Computed values

Q: What does PBEsol on HSE06 geometries give for Cd on Si's site in zinc-blende SiGe (F-43m) (an ordered alloy, charge -1, spin 1/2, about Cs symmetry, nucleus: Ge with 4 Si at 2.40 to 2.41 Å, 3.79 Å from the atom with the most spin, mean of 2 alike) (remark: sensitive to the k-mesh; the isotropic part lacks core polarization)?
A: The ⁷³Ge isotropic HF parameter a is -6.00 MHz and the ⁷³Ge anisotropic hf coupling A$_{aniso}$ (A∥ = A$_{iso}$ + 2A_aniso) is -1.78 MHz.